Simulation summary

IrNiSe4 [C2/m], neutral Se vacancy (next to 2 Ir and 1 Ni), 36-atom cell by rVV10 => density of states within about 0.4 eV of the Fermi energy 0.516 states/eV per atom